{"formula": "Y3Os", "sg": "Pnma, No. 62", "xc": "a learned potential, quasi-harmonic to first order, on a structure that the potential relaxed and DFT didn't", "coefficient of linear thermal expansion parallel to c at 300 K (machine learning force field) [×10⁻⁶ K⁻¹]": -2.0}
{"formula": "NaOsO2Cl2", "sg": "Amm2, No. 38", "xc": "r2SCAN, for the best-conducting or the mean polarisation", "lowest plasmon excitation energy (polarization-averaged or polarized along the best-conducting direction) [eV]": 2.64}
{"formula": "Sr4Cu4Cd", "sg": "P-3m1, No. 164", "xc": "DFT (r2SCAN)", "volume per atom [Å³/atom]": 29.6}
{"formula": "rhombohedral LaAlO3", "sg": "R-3c, No. 167", "xc": "r2SCAN+rVV10", "highest zone-centre vibrational wavenumber excluding the longitudinal-optical (LO) shift [cm⁻¹]": 777, "position of the strongest Raman peak between 120 and 400 cm⁻¹ [cm⁻¹]": 143, "Raman scattering efficiency of the strongest peak in the 120–400 cm⁻¹ range [10⁻⁹ per cm and steradian]": 126.8, "Raman efficiency summed over all non-longitudinal modes between 120 and 400 cm⁻¹ [10⁻⁹ per cm and steradian]": 132.3, "area of the dominant Raman band in the 120–400 cm⁻¹ window normalised to the whole-spectrum area [%]": 93}
{"formula": "TlBa2BiO6", "sg": "Fm-3m, No. 225", "case": "wavelength: 633, thickness: 200", "xc": "DFT (PBEsol)", "C* value in CIELAB colour space": 0.00, "integrated solar absorptance A_sol of an optically flat surface [%]": 82, "daylight transmittance at a film thickness of 200 nm [%]": 7, "hyperbolic bandwidth [eV]": 0.00, "reflectivity difference ΔR between polarisations at λ = 633 nm [points]": 0}
{"formula": "BaNi2Ge", "sg": "Pmmn, No. 59", "xc": "DFT (r2SCAN)", "net spin moment [μ_B/atom]": 0.08}
{"formula": "Li2TiCu", "sg": "P4/nmm, No. 129", "xc": "DFT (r2SCAN)", "density ρ [g cm⁻³]": 3.17, "energy relative to the most stable decomposition products [meV per atom]": 52, "energy of cohesion [eV per atom]": 2.95, "D(E_F) [per eV per atom]": 0.47}
{"formula": "Tl2GeI4", "sg": "Pbca, No. 61", "xc": "hybrid DFT (HSE06)", "theoretical band gap E_g [eV]": 1.90}